Calculated properties

| formula | symmetry | case | method | remark | formation energy E_f [eV] |
|---|---|---|---|---|---|
| ZrNbCN | P4/mmm | neutral C vacancy (V_C), +3.6% biaxial strain in the (001) plane of the ordered structure, 32-atom supercell, referenced to the pure elements | optB88-vdW | doubtful: it includes the strain energy of another functional's geometry | 0.3 |
| SrAl4 | I4/mmm | neutral Sr vacancy, 45-atom cell, Al-rich | TPSS | doubtful: it includes the strain energy of another functional's geometry | 1.9 |